First-principles data

Calculations on oxygen at an interstitial site near the junction of orthorhombic-phase Hf0.5Zr0.5O2(100) and amorphous SiO2 (0.4 Å into the orthorhombic Hf0.5Zr0.5O2 from interface 2, bonded to 1 Hf + 1 Si + 1 Zr at charge +2, bonded to 1 Hf + 1 Si + 1 Zr at charge -2) with TASK (remark: one site in one model; the defect moves or rebonds away from this site; the same calculation in HSE06 missed its lab check) yield a spacing of the (q/q−1) and (q+1/q) charge transition levels, U_eff = ε(q/q−1) − ε(q+1/q), at q = 0 of 1.61 eV and a spacing of the (q/q−1) and (q+1/q) charge transition levels, U_eff = ε(q/q−1) − ε(q+1/q), at q = -1 of -1.77 eV.

Calculations on W_In near the a-HfO2/a-In3GaZn2O8 interface (0.7 Å into the amorphous In3GaZn2O8 from interface 2, at a site bonded to 6 O) with TASK (remark: one site in one model; includes a wider rearrangement of the stack; not converged with the cell's size) yield a spacing of the (q/q−1) and (q+1/q) charge transition levels, U_eff = ε(q/q−1) − ε(q+1/q), at q = +2 of -1.53 eV.

Calculations on Al2O3/GaN(0001) with N_O near the interface (4.7 Å into the amorphous Al2O3 from interface 1, the Ga face, (0001), of GaN against Al2O3, at a site bonded to 3 Al) with DFT (r2SCAN) (remark: one site in one model; the same calculation in HSE06 missed its lab check) yield a spacing of the (q/q−1) and (q+1/q) charge transition levels, U_eff = ε(q/q−1) − ε(q+1/q), at q = 0 of 1.09 eV.

Calculations on In_Hf near the a-HfO2/a-InGa3Zn2O8 interface (5.7 Å into the amorphous HfO2 from interface 2, at a site bonded to 7 O) with hybrid DFT (HSE06) (remark: one site in one model; includes a wider rearrangement of the stack; involves a charge at which the stack's own anions bond to each other; not converged with the cell's size; this method missed its lab check) yield a spacing of the (q/q−1) and (q+1/q) charge transition levels, U_eff = ε(q/q−1) − ε(q+1/q), at q = 0 of -1.21 eV.

With DFT (r2SCAN), we obtain for a C vacancy near the interface of nitrided SiO2 on the polar faces of 4H-SiC (1.3 Å into the 4H-SiC from interface 1, the Si face, (0001), of 4H-SiC against nitrided SiO2, at a site bonded to 4 Si) (remark: one site in one model; the same calculation in HSE06 missed its lab check) a spacing of the (q/q−1) and (q+1/q) charge transition levels, U_eff = ε(q/q−1) − ε(q+1/q), at q = -1 of 0.31 eV.

With hybrid DFT (HSE06), we obtain for interstitial H near the interface of HfO2 on GaAs(110) (0.0 Å into the GaAs from interface 2, the lower (110) face of GaAs against HfO2, bonded to 1 H at charge +1, bonded to 1 Hf at charge -1) (remark: one site in one model; the defect moves or rebonds away from this site; this method missed its lab check) a spacing of the (q/q−1) and (q+1/q) charge transition levels, U_eff = ε(q/q−1) − ε(q+1/q), at q = 0 of -0.73 eV.

With TASK, we obtain for interstitial O near the a-HfO2/a-InGaZnO4 interface (0.7 Å into the amorphous InGaZnO4 from interface 1, bonded to 1 In + 1 O at charge +1, bonded to 1 Ga + 1 In + 1 Zn at charge -2) (remark: one site in one model; the defect moves or rebonds away from this site; its depth differs with its charge; the same calculation in HSE06 missed its lab check) a spacing of the (q/q−1) and (q+1/q) charge transition levels, U_eff = ε(q/q−1) − ε(q+1/q), at q = 0 of 1.50 eV.

With HISS, we obtain for a near-interface Si vacancy, HfO2/SiO2 on (001) Si (4.4 Å into the Si from interface 1, the upper (001) face of Si against SiO2, at a site bonded to 4 Si) (remark: one site in one model; a nearby site is lower; a lower state of another sort isn't counted; the defect moves or rebonds away from this site; a broken-symmetry spin state; the same calculation in HSE06 missed its lab check) a spacing of the (q/q−1) and (q+1/q) charge transition levels, U_eff = ε(q/q−1) − ε(q+1/q), at q = -1 of 0.44 eV.

Calculations on H_i near the Al2O3/InAs(001) interface with In termination (0.1 Å into the amorphous Al2O3 from interface 2, the lower cation-terminated (001) face of InAs against Al2O3, bonded to 1 O at charge +1, bonded to 1 O at charge -1) with hybrid DFT (HSE06) (remark: one site in one model; includes a wider rearrangement of the stack; the H stays a proton, with its electrons on the stack's own atoms; a charge may be bound only by the small cell; an unsure charge correction; this method missed its lab check) yield a spacing of the (q/q−1) and (q+1/q) charge transition levels, U_eff = ε(q/q−1) − ε(q+1/q), at q = 0 of -0.04 eV.

With DFT (r2SCAN), we obtain for interstitial Ag near the a-HfO2/a-InGaZn4O7 interface (3.7 Å into the amorphous InGaZn4O7 from interface 2, bonded to 4 O at charge +5, bonded to 3 O + 3 Zn at charge +1) (remark: one site in one model; includes a wider rearrangement of the stack; involves a charge at which the stack's own anions bond to each other; the defect moves or rebonds away from this site; its depth differs with its charge) a spacing of the (q/q−1) and (q+1/q) charge transition levels, U_eff = ε(q/q−1) − ε(q+1/q), at q = +3 of 0.03 eV and a spacing of the (q/q−1) and (q+1/q) charge transition levels, U_eff = ε(q/q−1) − ε(q+1/q), at q = +2 of -0.17 eV.

With HISS, we obtain for a-HfO2/a-Al2O3 interface with a nearby oxygen vacancy (0.9 Å into the amorphous Al2O3 from interface 1, at a site bonded to 2 Al + 1 Hf) (remark: one site in one model; a lower structure may be missing; the same calculation in HSE06 missed its lab check) a spacing of the (q/q−1) and (q+1/q) charge transition levels, U_eff = ε(q/q−1) − ε(q+1/q), at q = +1 of -0.57 eV.

Calculations on an Al vacancy near the interface of Si3N4 on the polar faces of Al0.25Ga0.75N (3.9 Å into the Al0.25Ga0.75N from interface 2, the N face, (000-1), of Al0.25Ga0.75N against Si3N4, at a site bonded to 4 N) with HISS (remark: one site in one model; the defect moves or rebonds away from this site; the same calculation in HSE06 missed its lab check) yield a spacing of the (q/q−1) and (q+1/q) charge transition levels, U_eff = ε(q/q−1) − ε(q+1/q), at q = +2 of -0.55 eV and a spacing of the (q/q−1) and (q+1/q) charge transition levels, U_eff = ε(q/q−1) − ε(q+1/q), at q = +1 of 0.54 eV.

With HISS, we obtain for an O vacancy near the a-Al2O3/monolayer-WSe2 interface (4.8 Å into the amorphous Al2O3 from interface 1, at a site bonded to 3 Al) (remark: one site in one model; includes a wider rearrangement of the stack; a lower structure may be missing; the same calculation in HSE06 missed its lab check) a spacing of the (q/q−1) and (q+1/q) charge transition levels, U_eff = ε(q/q−1) − ε(q+1/q), at q = +1 of -1.33 eV.

Calculations on V_O near the Si4O5N2/Si(001) interface (4.7 Å into the amorphous Si4O5N2 from interface 1, at a site bonded to 2 Si) with DFT (r2SCAN) (remark: one site in one model; the defect moves or rebonds away from this site; its rebonding leaves an atom further out short of a bond; not converged with the cell's size; the same calculation in HSE06 missed its lab check) yield a spacing of the (q/q−1) and (q+1/q) charge transition levels, U_eff = ε(q/q−1) − ε(q+1/q), at q = +1 of 0.79 eV.

Calculations on a Ge dangling bond back-bonded to three O atoms near the GeO2/Ge(110) interface (2.0 Å into the amorphous GeO2 from interface 2) with DFT (r2SCAN) (remark: one site in one model; the same calculation in HSE06 missed its lab check) yield a spacing of the (q/q−1) and (q+1/q) charge transition levels, U_eff = ε(q/q−1) − ε(q+1/q), at q = 0 of 0.63 eV.

With DFT (r2SCAN), we obtain for the indium vacancy near the interface between Al2O3 and As-terminated In0.5Ga0.5As(001) (2.3 Å into the In0.5Ga0.5As from interface 2, the lower As-terminated (001) face of In0.5Ga0.5As against Al2O3, at a site bonded to 4 As) (remark: one site in one model; the defect moves or rebonds away from this site; includes a wider rearrangement of the stack; the same calculation in HSE06 missed its lab check) a spacing of the (q/q−1) and (q+1/q) charge transition levels, U_eff = ε(q/q−1) − ε(q+1/q), at q = -1 of -0.20 eV and a spacing of the (q/q−1) and (q+1/q) charge transition levels, U_eff = ε(q/q−1) − ε(q+1/q), at q = -2 of 0.48 eV.

Calculations on an O vacancy near the interface between monoclinic ZrO2(001) and amorphous SiO2, ZrO2 on top (0.6 Å into the amorphous SiO2 from interface 2, at a site bonded to 1 Si + 1 Zr) with DFT (r2SCAN) (remark: one site in one model; the same calculation in HSE06 missed its lab check) yield a spacing of the (q/q−1) and (q+1/q) charge transition levels, U_eff = ε(q/q−1) − ε(q+1/q), at q = 0 of 1.60 eV.

Calculations on amorphous gallium zinc oxide (Ga:Zn = 1:2 in atomic ratio) with interstitial oxygen (at a site where it rests at charge 0 as a peroxide ion, with O bonded to Zn at 1.96 Å, Ga at 1.98 Å, and O bonded to Ga at 1.89 Å, Zn at 2.08 Å) with DFT (r2SCAN) (remark: a learned potential made the glass; not checked against measurements, and a related check on crystals missed; a single hole may be bound too weakly; one site in one model; the holes would rather be in the valence band) yield an effective correlation energy U of 0.75 eV.

With DFT (r2SCAN), we obtain for N on O's site near the interface of SiO2 on the polar faces of Al0.25Ga0.75N (2.1 Å into the amorphous SiO2 from interface 2, the N face, (000-1), of Al0.25Ga0.75N against SiO2, at a site bonded to 1 Ga + 1 Si) (remark: one site in one model; the same calculation in HSE06 missed its lab check) a spacing of the (q/q−1) and (q+1/q) charge transition levels, U_eff = ε(q/q−1) − ε(q+1/q), at q = +1 of 0.58 eV and a spacing of the (q/q−1) and (q+1/q) charge transition levels, U_eff = ε(q/q−1) − ε(q+1/q), at q = 0 of 0.89 eV.

Calculations on Zn_Al near the a-Al2O3/a-InGaZnO4 interface (0.4 Å into the amorphous Al2O3 from interface 2, at a site bonded to 4 O) with HISS (remark: one site in one model; involves a charge at which the stack's own anions bond to each other; not converged with the cell's size; the same calculation in HSE06 missed its lab check) yield a spacing of the (q/q−1) and (q+1/q) charge transition levels, U_eff = ε(q/q−1) − ε(q+1/q), at q = 0 of -0.37 eV.

Calculations on a missing aluminum atom near the interface of Al0.25Ga0.75N coherently grown on GaN(0001) (6.1 Å into the Al0.25Ga0.75N from interface 2, the N face, (000-1), of GaN against Al0.25Ga0.75N, at a site bonded to 4 N) with HISS (remark: one site in one model; a broken-symmetry spin state; the same calculation in HSE06 missed its lab check) yield a spacing of the (q/q−1) and (q+1/q) charge transition levels, U_eff = ε(q/q−1) − ε(q+1/q), at q = 0 of 0.24 eV.

Calculations on an N vacancy near the interface of SiO2 on Si3N4 (model 2) (2.2 Å into the amorphous Si3N4 from interface 2, at a site bonded to 3 Si) with DFT (r2SCAN) (remark: one site in one model; not converged with the cell's size; the same calculation in HSE06 missed its lab check) yield a spacing of the (q/q−1) and (q+1/q) charge transition levels, U_eff = ε(q/q−1) − ε(q+1/q), at q = +2 of -1.94 eV and a spacing of the (q/q−1) and (q+1/q) charge transition levels, U_eff = ε(q/q−1) − ε(q+1/q), at q = +1 of 2.51 eV.

Calculations on near-interface H interstitial in Al2O3/Si(001) (0.1 Å into the Si from interface 1, the upper (001) face of Si against Al2O3, bonded to 1 O at charge +1, bonded to 1 Si at charge -1) with TASK (remark: one site in one model; the same calculation in HSE06 missed its lab check) yield a spacing of the (q/q−1) and (q+1/q) charge transition levels, U_eff = ε(q/q−1) − ε(q+1/q), at q = 0 of 0.22 eV.

With DD-PBE0, we obtain for the O-site N dopant in amorphous InGaZnO (In/Ga/Zn = 1/1/4) (at an O site originally bonded to Ga at 1.83 Å, Zn at 1.98 Å, In at 2.05 Å) (remark: a learned potential made the glass; not checked against measurements, and a related check on crystals missed; a single hole may be bound too weakly; one site in one model; includes a lasting rearrangement of the glass) an effective correlation energy U of -0.24 eV.